Computed values

Calculations on O_C at a 90° C-core Shockley partial on the (0001) basal plane of SiC [P63mc] (4H polytype, Burgers vector 1/3⟨1-100⟩, line along ⟨11-20⟩, glide plane (0001), core structure: glide set, with the single-period reconstruction, one defect per 12.3 Å of line) with r²SCAN yield a d_NN(O) at the dislocation core, q = 0 of 1.73 Å, a net atomic charge of O at the dislocation core from Löwdin population analysis, charge state 0 of -0.73 e, a lowest-energy site to core center distance (q = 0) of 1.4 Å and an excess Voronoi volume of its most stable site in the clean dislocation core, for charge state 0 of -6.0 %.